Computed values

CN2OSr2 (R-3m) / DFT-r2SCAN / heat of formation -1.62 eV atom⁻¹
MgHg4Te5 (I-4m2) / r2SCAN+rVV10 / shear modulus μ 13 GPa / E-modulus 36 GPa
C5Ti6 (131) (C2/m) / DFT-r2SCAN / WF 3.95 eV
Mg2O3V (C2/m) / r2SCAN+U / largest local moment 2.19 Bohr magnetons / saturation magnetic polarisation J_s 0.00 T / FM stabilisation energy against the most favourable competing order -202 meV per magnetic atom
Ba2MnO4 (Pnma), (102) surface / DFT-r2SCAN / surface energy per unit area 0.65 J m-2
N6WZr3 (110) (Ia-3) / DFT-r2SCAN / surface energy per unit area 1.46 J m-2
OY3 (R-3c) / DFT-r2SCAN / heat of formation -1.52 eV atom⁻¹
AgGa2ITe3 (Cm) / DFT-r2SCAN / magnetization M 0.00 μB/atom
B6Cr9Fe (I4/m) / DFT-r2SCAN / γ at τ_max 16 % / τ_ideal on (001) along [100] 27.8 GPa
GaPS2Se2 (P21/c) / DFT-HSE06 / calculated smallest direct gap 2.96 eV / calculated density 3.10 g/cm³ / E_compound − E_competing phases 4 meV/atom
CrCuSe4Zr (Imma) / DFT-r2SCAN / compression modulus 75 GPa
InNb3O9 (P21) / DFT-r2SCAN / heat of formation -2.66 eV atom⁻¹
InGeTe3 (P-31m), (0001) surface / r2SCAN+rVV10 / surface energy per unit area 0.14 J m-2
Ga2SSi (I-42d) / DFT-HSE06 / calculated band gap E_g 2.12 eV
CdGd2Se4 (Fd-3m) / r2SCAN+rVV10 / largest local moment 6.98 Bohr magnetons / saturation magnetic polarisation J_s 0.00 T / FM stabilisation energy against the most favourable competing order -2 meV per magnetic atom
Br6Rb2W (Fm-3m) / DFT-r2SCAN / compression modulus 14 GPa
Co2ZnZr2 (210) (P4/mbm) / DFT-r2SCAN / surface energy per unit area 1.89 J m-2
Fe3GaLi4O8 (R-3m) / DFT-r2SCAN / calculated band gap E_g 1.12 eV
MnFeIn2 (P4/mmm) / PBEsol+DMFT at 600 K with a fixed double counting, paramagnetic / PM-state E_gap (DMFT) 0.0 eV / maximum DMFT instantaneous local moment √⟨m_z²⟩ 3.57 Bohr magnetons / largest long-time local moment (z component, paramagnetic DMFT) 3.41 Bohr magnetons
Ag6F12Sb (R-3) / DFT-r2SCAN (remark: the magnetic order is undecided) / magnetization M 0.05 μB/atom
delafossite copper aluminum oxide (R-3m) / G0W0@r2SCAN, before the exciton / calculated G0W0 band gap without excitonic effects 3.11 eV
Sc3SiTe2 (C2/m), (10-1) surface / r2SCAN+rVV10 / surface energy per unit area 0.72 J m-2
Bi3O6Y (R-3) / DFT-HSE06 / calculated smallest direct gap 3.62 eV / calculated energy gap including spin-orbit interaction 3.21 eV
L12 ScAl3 (Pm-3m), (111) surface / DFT-r2SCAN / WF 4.37 eV